{"compound": "Ac2CuO4", "space_group": "I4/mmm", "method": "hybrid DFT (HSE06)", "site magnetic moment (max.) [Bohr magnetons]": 0.68, "saturation magnetization [T]": 0.00}
{"compound": "tetragonal MnCrVO6", "space_group": "P42nm, tetragonal", "method": "r²SCAN+U", "remark": "the magnetic order is undecided", "site magnetic moment (max.) [Bohr magnetons]": 2.57, "saturation magnetization [T]": 0.00, "lowest energy among non-FM spin configurations, referenced to FM [meV per magnetic atom]": -0.6}